At the PBEsol level, MnVAsSb [P3m1] shows a formation enthalpy of -0.15 eV per atom.
At the PBE level, MgHf₁₁Si₈ [P4/m] shows a mean atomic volume of 18.2 Å³/atom.